First-principles data

We ran one-shot HSE06 on r²SCAN+rVV10 orbitals and geometries on a free-standing (110) film of 6 cation layers cut from tetragonal (P42/nmc) ZrO2 (indexed on a 3.6 × 3.6 × 5.2 Å cell, with 2 NH3 taken up on each face per 26 Å² cell) (remark: not checked against measurements; it may have no barrier to the lower form; sensitive to the arrangement of H; only metastable; the k-mesh can miss a band edge) and found that its ionisation energy (mean of both faces) is 5.67 eV, its electron affinity (mean of both faces) is 0.42 eV and its computed band gap (counting any surface states) is 5.3 eV.
We ran one-shot HSE06 on r²SCAN+rVV10 orbitals and geometries on a freestanding (101)-oriented tetragonal Hf₀.₅Zr₀.₅O₂ (P42/nmc) thin film with a thickness of 5 cation layers (indexing cell 3.6 × 3.6 × 5.2 Å, alternate-plane Hf/Zr order, substitution per face: 4 NH for O per 45 Å²) (remark: this method missed its lab check; sensitive to the arrangement of H; the k-mesh can miss a band edge) and found that its ionisation energy (from the bulk band edge, face with the higher vacuum level) is 6.73 eV and its ionisation energy (from the bulk band edge, face with the lower vacuum level) is 6.66 eV.
We ran one-shot HSE06 on r²SCAN+rVV10 orbitals and geometries on a freestanding (112)-oriented tetragonal HfO₂ (P42/nmc) thin film with a thickness of 8 cation layers (reference cell for hkl: 3.6 × 3.6 × 5.2 Å, adsorbate loading per face: 3 H₂O per 36 Å²) (remark: not checked against measurements; it may have no barrier to the lower form; some molecules are loosely bound and turn easily; sensitive to the arrangement of H; only metastable; the k-mesh can miss a band edge) and found that its ionisation energy (mean of both faces) is 7.09 eV, its electron affinity (mean of both faces) is 0.70 eV and its computed band gap (counting any surface states) is 6.4 eV.